DFT results

IrRh3 in I4/mmm, Ru substituting for Rh (site 1 of 2), 1 in 24 / r2SCAN+rVV10 / N(E) within ~0.4 eV of EF 1.130 states/eV per atom
IrPt3Sb8 in R-3, (0001) surface, 3.7 Å film / vdW-DF2 (remark: doubtful: it includes the strain energy of another functional's geometry) / surface energy σ 0.34 J m⁻²
Co2CuAl2 in #139, (110) facet, slab thickness = 4.0 Å / PBEsol+DMFT / highest long-lived on-site d-electron moment in the paramagnetic (PM) phase 0.708 μB / largest instantaneous d-shell magnetic moment 1.527 μB / quasiparticle mass enhancement factor m*/mb 2.292
WRhPtNi in I-4m2, Zn substituting for Pt, 1 in 8 / HSEsol / N(E) within ~0.4 eV of EF 0.410 states/eV per atom
MgPd3O6 in #65, sodium incorporated on the magnesium sublattice (Na_Mg), 1 out of 4 / optB86b-vdW (remark: doubtful: it includes the strain energy of another functional's geometry) / energy of substitution 3.33 eV
GeGa2O4 in #40 / DD-r2SCANH / calculated widest band gap in the vicinity of the Fermi level 5.942 eV / calculated E_LUMO − E_HOMO 5.942 eV
La4Cu4S7O in #160 / evGW0@PBEsol / median optical excitation energy 6.132 eV
La2PbI2 in #164, atomically thin sheet, 3L / optB86b-vdW / energy of cleavage 0.23 J m⁻²
RuCuAl2 in #225, (110) facet, slab thickness = 10.5 Å / HSE (remark: doubtful: it includes the strain energy of another functional's geometry) / surface energy σ 1.52 J m⁻²
ZnGa2O4 (zinc gallium oxide) in #141, palladium incorporated on the gallium sublattice (Pd_Ga), 1 out of 8 / WC (remark: doubtful: the moment doesn't fit the electron count, so bands are partly filled on this k-mesh) / total spin moment ms of the cell 0.875 μB / maximum atom-resolved spin moment 0.482 μB
Zr2InN in #63, (001) facet, slab thickness = 9.2 Å / r2SCAN+SOC / electron work function 3.45 eV
TiSTe in #166, atomically thin sheet, 3L / rVV10 / energy of cleavage 0.42 J m⁻²
Sc3Sb2S in P-3m1, (11-20) surface, 7.8 Å film / HSE (remark: doubtful: it includes the strain energy of another functional's geometry) / surface energy σ 0.97 J m⁻²
Bi5SbSe3Te6, neutral tellurium monovacancy (V_Te) (site 5 of 6) in a sheet, pure-element reservoirs, 30-atom supercell / r2SCAN+rVV10 (remark: doubtful: it includes the strain energy of another functional's geometry) / defect formation enthalpy ΔHf 1.88 eV
MnAl3 in #139, lead incorporated on the aluminum sublattice (Pb_Al) (site 1 of 2), 1 out of 27 / PBEsol+DMFT / highest long-lived on-site d-electron moment in the paramagnetic (PM) phase 1.777 μB / largest instantaneous d-shell magnetic moment 2.462 μB
Ga3AlPAs3 in #156, (11-20) facet, slab thickness = 7.9 Å / r²SCAN / ionization energy 5.61 eV